{"compound": "amorphous oxide of In and Ga in the atomic ratio 1:2", "system": "H atom (neighbours In at 1.85 Å (which has 5 O), In at 1.97 Å (6 O); nearest O at 2.45 and 2.48 Å) at interstitial H (charge -1; as H on metal; nearest metals In at 1.8 Å, In at 2.0 Å, Ga at 2.7 Å, Ga at 2.9 Å and Ga at 3.0 Å)", "method": "r2SCAN meta-GGA", "remark": "such values missed their lab check, which had only other elements; a learned potential made the glass; usually not the lowest form at this charge", "C_Q (e²qQ/h) of ²H [MHz]": 0.044, "asymmetry parameter of the nuclear quadrupole interaction": 0.57}
{"compound": "amorphous oxide with a metal composition of In:Ga:Zn = 3:2:1", "system": "H atom (of a hydroxyl; nearest O at 0.999 and 1.68 Å; its O has Zn at 2.08 Å (which has 4 O), In at 2.15 Å (6 O), In at 2.32 Å (6 O)) at interstitial H (charge +1; as a hydroxyl; nearest metals In at 2.5 Å, Zn at 2.5 Å, Zn at 2.8 Å, In at 2.9 Å and In at 3.0 Å)", "method": "LAK on r²SCAN geometries", "remark": "such values missed their lab check, which had only other elements; a learned potential made the glass", "C_Q (e²qQ/h) of ²H [MHz]": 0.199, "asymmetry parameter of the nuclear quadrupole interaction": 0.07}
{"compound": "amorphous oxide of Ga and Zn in the atomic ratio 2:1", "system": "H atom (neighbours Ga at 1.65 Å (which has 3 O), Ga at 1.79 Å (2 O); nearest O at 2.54 and 2.60 Å) at an O vacancy holding one H (charge -1; as H on metal; the missing O was bonded to 2 Ga and 1 Zn; nearest metals Ga at 1.4 Å, Zn at 1.8 Å, Ga at 2.2 Å, Ga at 3.1 Å and Ga at 3.2 Å)", "method": "HSE06 on r²SCAN geometries", "remark": "such values missed their lab check, which had only other elements; a learned potential made the glass; metals trap two of the electrons", "C_Q (e²qQ/h) of ²H [MHz]": 0.061, "asymmetry parameter of the nuclear quadrupole interaction": 0.53}
{"compound": "amorphous In-Zn oxide (In:Zn = 1:3)", "system": "H atom (of a hydroxyl; nearest O at 0.969 and 2.70 Å; its O has Zn at 1.97 Å (which has 4 O), Zn at 2.07 Å (4 O), In at 2.27 Å (5 O)) at interstitial H (charge +1; as a hydroxyl; nearest metals Zn at 2.4 Å, Zn at 2.5 Å, Zn at 2.7 Å, In at 2.8 Å and Zn at 3.0 Å)", "method": "HSE06 on r²SCAN geometries", "remark": "such values missed their lab check, which had only other elements; a learned potential made the glass", "C_Q (e²qQ/h) of ²H [MHz]": 0.298, "asymmetry parameter of the nuclear quadrupole interaction": 0.03}